compound & system & theory & remark & transition level above valence band of amorphous Si3N4 (+3/+1) [eV] \\
\hline
interstitial B near the interface of SiO2 on Si3N4 & 1.1 Å into the amorphous Si3N4 from interface 2, bonded to 1 N + 2 O at charge +3, bonded to 1 N + 1 O + 1 Si at charge -1 & r²SCAN & one site in one model; the glass itself may hold the carrier; includes a wider rearrangement of the stack; its rebonding leaves an atom further out short of a bond; the same calculation in HSE06 missed its lab check & 0.55 \\